CoCmO$_3$ (space group R$\bar{3}$c) by HSE06 hybrid DFT → largest site-projected moment magnitude in the curium atomic spheres 6.42 Bohr magnetons
Fe3Al2Si3O12 (space group Cc) by HSE06 hybrid DFT → maximum absolute site-projected moment within Fe spheres 3.56 Bohr magnetons
rubidium vanadium(III) diphosphate (RbVP$_2$O$_7$) (space group P2$_1$/c) by HSE06 hybrid DFT → maximum absolute site-projected moment within V spheres 1.54 Bohr magnetons
AgMoF$_6$ (space group P$\bar{1}$) by HSE06 hybrid DFT → maximum absolute site-projected moment within Mo spheres 0.53 Bohr magnetons